NbTaInC (P$\bar{3}$m1, No. 164), at the lattice parameters of NbVInC
functional: DFT (PBEsol)
elastic constant C$_{33}$: 409.5 GPa
elastic constant C$_{44}$: 161.1 GPa
Poisson's ratio (Voigt–Reuss–Hill average): 0.277
speed of sound (longitudinal, polycrystalline): 6.103 km/s
S-wave velocity of the polycrystalline material: 3.389 km/s
elastic Debye temperature θ$_D$: 463.0 K

La2Rh3Cd (R-3m), on the lattice of La2Rh3Zn
functional: r2SCAN meta-GGA
elastic constant C$_{33}$: 286.7 GPa
elastic constant C$_{44}$: 41.99 GPa
Poisson's ratio (Voigt–Reuss–Hill average): 0.359
speed of sound (longitudinal, polycrystalline): 4.528 km/s
S-wave velocity of the polycrystalline material: 2.126 km/s
elastic Debye temperature θ$_D$: 267.4 K

Ca$_4$RhAg$_3$ (R$\bar{3}$m, No. 166)
functional: DFT (PBEsol)
elastic constant C$_{33}$: 86.20 GPa
elastic constant C$_{44}$: 20.11 GPa
Poisson's ratio (Voigt–Reuss–Hill average): 0.305
speed of sound (longitudinal, polycrystalline): 3.833 km/s
S-wave velocity of the polycrystalline material: 2.030 km/s
elastic Debye temperature θ$_D$: 238.4 K

CsMg$_4$SbP$_2$ (P4/mmm, No. 123)
functional: r2SCAN meta-GGA
elastic constant C$_{33}$: 42.17 GPa
elastic constant C$_{44}$: 8.07 GPa
Poisson's ratio (Voigt–Reuss–Hill average): 0.252
speed of sound (longitudinal, polycrystalline): 4.082 km/s
S-wave velocity of the polycrystalline material: 2.351 km/s
elastic Debye temperature θ$_D$: 256.9 K

Ba$_2$RuZnN (P4/mmm, No. 123)
functional: GAM
elastic constant C$_{33}$: 204.5 GPa
elastic constant C$_{44}$: 22.62 GPa
Poisson's ratio (Voigt–Reuss–Hill average): 0.267
speed of sound (longitudinal, polycrystalline): 3.782 km/s
S-wave velocity of the polycrystalline material: 2.131 km/s
elastic Debye temperature θ$_D$: 235.7 K

TaCr$_7$ (I4/mmm, No. 139), external pressure of 6 GPa
functional: r2SCAN meta-GGA
elastic constant C$_{33}$: 512.5 GPa
elastic constant C$_{44}$: 97.86 GPa
Poisson's ratio (Voigt–Reuss–Hill average): 0.312
speed of sound (longitudinal, polycrystalline): 6.868 km/s
S-wave velocity of the polycrystalline material: 3.592 km/s
elastic Debye temperature θ$_D$: 523.6 K

HfPd8 (I4/mmm)
functional: r2SCAN meta-GGA
elastic constant C$_{33}$: 227.4 GPa
elastic constant C$_{44}$: 90.65 GPa
Poisson's ratio (Voigt–Reuss–Hill average): 0.352
speed of sound (longitudinal, polycrystalline): 4.631 km/s
S-wave velocity of the polycrystalline material: 2.211 km/s
elastic Debye temperature θ$_D$: 298.0 K

Au$_2$CuSnTe$_4$ (I$\bar{4}$2m, No. 121)
functional: r2SCAN meta-GGA
elastic constant C$_{33}$: 70.50 GPa
elastic constant C$_{44}$: 22.75 GPa
Poisson's ratio (Voigt–Reuss–Hill average): 0.373
speed of sound (longitudinal, polycrystalline): 3.184 km/s
S-wave velocity of the polycrystalline material: 1.432 km/s
elastic Debye temperature θ$_D$: 154.2 K

Cu$_2$TiN$_2$ (P$\bar{3}$m1, No. 164)
functional: HSE06 hybrid DFT
elastic constant C$_{33}$: 197.1 GPa
elastic constant C$_{44}$: 83.97 GPa
Poisson's ratio (Voigt–Reuss–Hill average): 0.271
speed of sound (longitudinal, polycrystalline): 6.740 km/s
S-wave velocity of the polycrystalline material: 3.776 km/s
elastic Debye temperature θ$_D$: 577.4 K

Sr6IrO (P-31m)
functional: r2SCAN meta-GGA
elastic constant C$_{33}$: 61.64 GPa
elastic constant C$_{44}$: 4.89 GPa
Poisson's ratio (Voigt–Reuss–Hill average): 0.323
speed of sound (longitudinal, polycrystalline): 2.698 km/s
S-wave velocity of the polycrystalline material: 1.380 km/s
elastic Debye temperature θ$_D$: 134.3 K

V$_3$Ag$_2$ (I4/mmm, No. 139), at the lattice parameters of Ti$_3$Ag$_2$
functional: r2SCAN meta-GGA
elastic constant C$_{33}$: 62.61 GPa
elastic constant C$_{44}$: 34.15 GPa
Poisson's ratio (Voigt–Reuss–Hill average): 0.267
speed of sound (longitudinal, polycrystalline): 3.676 km/s
S-wave velocity of the polycrystalline material: 2.071 km/s
elastic Debye temperature θ$_D$: 267.1 K

1T-PtS2 (P-3m1)
functional: optB88-vdW
elastic constant C$_{33}$: 26.87 GPa
elastic constant C$_{44}$: 24.81 GPa
Poisson's ratio (Voigt–Reuss–Hill average): 0.222

HfTaAl (P6$_3$/mmc, No. 194)
functional: r2SCAN meta-GGA
elastic constant C$_{33}$: 338.0 GPa
elastic constant C$_{44}$: 68.25 GPa
Poisson's ratio (Voigt–Reuss–Hill average): 0.269
speed of sound (longitudinal, polycrystalline): 4.715 km/s
S-wave velocity of the polycrystalline material: 2.650 km/s
elastic Debye temperature θ$_D$: 333.9 K

Ba$_4$BiTe$_2$Br (I4/mmm, No. 139)
functional: DFT (PBEsol)
elastic constant C$_{33}$: 62.59 GPa
elastic constant C$_{44}$: 9.62 GPa
Poisson's ratio (Voigt–Reuss–Hill average): 0.262
speed of sound (longitudinal, polycrystalline): 3.014 km/s
S-wave velocity of the polycrystalline material: 1.711 km/s
elastic Debye temperature θ$_D$: 163.6 K

Ba$_5$Sb$_2$OSe (P4/mmm, No. 123)
functional: r2SCAN meta-GGA
elastic constant C$_{33}$: 68.77 GPa
elastic constant C$_{44}$: 18.79 GPa
Poisson's ratio (Voigt–Reuss–Hill average): 0.251
speed of sound (longitudinal, polycrystalline): 3.606 km/s
S-wave velocity of the polycrystalline material: 2.080 km/s
elastic Debye temperature θ$_D$: 205.7 K

Ti$_2$In$_3$ (P4/m, No. 83)
functional: HSE06 hybrid DFT
elastic constant C$_{33}$: 147.5 GPa
elastic constant C$_{44}$: 69.58 GPa
Poisson's ratio (Voigt–Reuss–Hill average): 0.265
speed of sound (longitudinal, polycrystalline): 4.784 km/s
S-wave velocity of the polycrystalline material: 2.704 km/s
elastic Debye temperature θ$_D$: 331.7 K